DFT results

With PBEsol+SOC, we obtain for a (100) film of Au5Ag (about 14 Å thick ({111} on the underlying cubic axes)) a work function of 5.14 eV.

Calculations on a neutral S_{Se} center in a sheet of TiSSe (36-atom supercell) with revPBE (remark: doubtful) yield a work function of 5.33 eV.

With PBE+D3(BJ), we obtain for a 2D sheet of rhombohedral CuZnAsBr (space group R3m) (1-layer-thick film) (remark: doubtful) a work function of 4.98 eV.

Calculations on the (001) surface of MnAu2 (space group I4/mmm) (8.6 Å film) with DFT (PBEsol) yield a work function of 4.94 eV.

Calculations on a (001)-oriented monoclinic CoPdSi2 surface (space group P2_1) (slab thickness = 4.7 Å) with DFT (PBE) yield a work function of 4.71 eV.

Calculations on the (010) surface of BaN2 (space group C2/c) (4.4 Å film) with r2SCAN meta-GGA yield a work function of 1.53 eV.

Calculations on a (110)-oriented L10 IrV surface (slab thickness = 11.5 Å) with DFT (PBEsol) yield a work function of 4.84 eV.

With DFT (PBE), we obtain for a (001) film of In (about 12 Å thick, with Ti for the outermost In) a work function of 3.75 eV.

With HSE06 hybrid DFT, we obtain for a (101) film of BaZn2As2 (about 8 Å thick (on the ordered crystal's own axes), with Bi for the outermost As) (remark: doubtful: the step to a band edge, which was taken from another method's bands, may not hold here) a work function of 3.60 eV.

Calculations on the (100) surface of MnFeNi2 (space group I-4m2) (3.6 Å film) with DFT-LDA yield a work function of 3.73 eV.

With DFT (PBE), we obtain for a (110)-oriented copper surface (slab thickness = 3.8 Å) a work function of 4.35 eV. Experimentally, it has a work function of 4.7 eV (fcc, (110) face).

With DFT-LDA, we obtain for a (11-20)-oriented hexagonal ZrMoN2 surface (space group P-6m2) (slab thickness = 7.5 Å) a work function of 3.64 eV.

Calculations on a 2D sheet of trigonal Pb3Si2C3 (space group P3m1) (layer count 2) with r2SCAN meta-GGA (remark: doubtful) yield a work function of 4.03 eV.

With optB88-vdW, we obtain for a 2D sheet of rhombohedral GeSb2Se4 (space group R3m) (layer count 2) (remark: doubtful) a work function of 4.75 eV.

With HSE06 hybrid DFT, we obtain for a (001) surface slab of lanthanum monobismuthide (~10 Å thick) (remark: doubtful: this k-mesh is coarse for a metal) a work function of 3.66 eV.

Calculations on a (110)-oriented L21 Co2FeAl surface (slab thickness = 4.0 Å) with DFT (PBEsol) yield a work function of 4.81 eV.

With revPBE, we obtain for the (001) surface of Au3Bi (space group Pmmn) (12.3 Å film) a work function of 3.97 eV.

With DFT (PBEsol), we obtain for the (010) surface of AuCuSn2 (space group Imm2) (10.5 Å film) a work function of 4.52 eV.

With r2SCAN meta-GGA, we obtain for a (110)-oriented cubic BaPbSO6 surface (space group F-43m) (slab thickness = 8.8 Å) (remark: doubtful: the cell's symmetry or starting geometry may have kept it from a lower structure) a work function of 5.91 eV.

With rev-vdW-DF2, we obtain for a 2D sheet of monoclinic TaWS4 (space group Pm) (layer count 2) a work function of 6.08 eV.

Calculations on a 2D sheet of monoclinic ScTaS6 (space group Pm) (1-layer-thick film) with DFT-LDA (remark: doubtful) yield a work function of 4.61 eV.

Calculations on a (001)-oriented tetragonal iridium(IV) oxide surface (space group P4_2/mnm) (slab thickness = 4.7 Å) with DFT (PBEsol) yield a work function of 4.85 eV.

Calculations on a (100)-oriented triclinic HfWO4 surface (space group P-1) (slab thickness = 15.0 Å) with r2SCAN meta-GGA yield a work function of 3.45 eV.

Calculations on a (111)-oriented cubic diruthenium phosphide surface (space group Fm-3m) (slab thickness = 12.7 Å) with DFT-LDA yield a work function of 4.97 eV.